Simulation summary

Compound, Space group, Functional, Result, experiment
Gd2(C2O4)(HPO3)2·4H2O, "P-1, triclinic", DFT-r2SCAN, elastic constant (C45) -3.7 GPa; elastic constant (C46) 0.4 GPa; elastic constant (C56) 1.6 GPa, -
C10H12CdN4O4, P-1, r2SCAN+rVV10, elastic constant (C44) 8.9 GPa; elastic constant (C55) 10.9 GPa; elastic constant (C66) 8.7 GPa; elastic constant (C14) -0.6 GPa; elastic constant (C15) -3.1 GPa; elastic constant (C16) 2.0 GPa, -
yttrium cyanamide (Y2(CN2)3), "C2/m, monoclinic", DFT-r2SCAN, elastic constant (C44) 25.5 GPa; elastic constant (C55) 33.8 GPa; elastic constant (C66) 46.3 GPa; elastic constant (C15) 14.7 GPa; elastic constant (C25) 5.6 GPa; elastic constant (C35) 8.2 GPa, -
SrMg9Al3, "C2/m, monoclinic", DFT-r2SCAN, elastic constant (C11) 79.7 GPa; elastic constant (C12) 26.1 GPa; elastic constant (C13) 26.7 GPa; elastic constant (C22) 79.3 GPa; elastic constant (C23) 23.9 GPa; elastic constant (C33) 82.9 GPa, -
Sr3Ti2VO9, "C2/m, monoclinic", r2SCAN+U, elastic constant (C11) 341 GPa; elastic constant (C12) 102 GPa; elastic constant (C13) 108 GPa; elastic constant (C22) 337 GPa; elastic constant (C23) 100 GPa; elastic constant (C33) 340 GPa, -
Sr2MgCu2, "Immm, orthorhombic", DFT-r2SCAN, elastic constant (C44) 16.2 GPa; elastic constant (C55) 24.1 GPa; elastic constant (C66) 15.2 GPa, -
Nb3Se3S, P63/m, DFT-r2SCAN, elastic constant (C11) 130 GPa; elastic constant (C12) 42.2 GPa; elastic constant (C13) 66.7 GPa; elastic constant (C33) 181 GPa; elastic constant (C44) 64.3 GPa, -
Sc3Ni8Rh, "R3m, rhombohedral", DFT-r2SCAN, elastic constant (C11) 282 GPa; elastic constant (C12) 117 GPa; elastic constant (C13) 104 GPa; elastic constant (C33) 286 GPa; elastic constant (C44) 73.4 GPa; elastic constant (C14) -10.7 GPa, -
Sc2SnSe4, "Fd-3m, cubic", r2SCAN+rVV10, elastic constant (C11) 61.5 GPa; elastic constant (C12) 52.2 GPa; elastic constant (C44) 4.1 GPa, -
Ba2PtBi6, P-3m1, r2SCAN+rVV10, elastic constant (C11) 64.3 GPa; elastic constant (C12) 38.2 GPa; elastic constant (C13) 42.0 GPa; elastic constant (C33) 62.3 GPa; elastic constant (C44) 3.9 GPa; elastic constant (C14) 2.5 GPa, -
CsHg, "P-1, triclinic", DFT-r2SCAN, elastic constant (C45) -0.1 GPa; elastic constant (C46) 0.1 GPa; elastic constant (C56) -1.5 GPa, -
cubic rhenium(VI) oxide, -, DFT-r2SCAN, elastic constant (C11) 684 GPa; elastic constant (C12) 58.7 GPa; elastic constant (C44) 75.0 GPa, "C11 570 GPa (ReO3 type, single crystal, 303 K, free vibration resonance), C12 7 GPa (ReO3 type, single crystal, 303 K, free vibration resonance), C44 68 GPa (ReO3 type, single crystal, 303 K, free vibration resonance)"